Simulation summary

According to GGA-PBEsol, F at the Σ11 (113)[1-10] symmetric tilt grain boundary in fcc Al (one solute atom per 0.93 nm²) (remark: the same calculation in r2SCAN missed its lab check) has a segregation energy from its most stable form, off the lattice sites beside an empty Al site, in bulk Al (negative if bound) (most stable site) of -0.43 eV.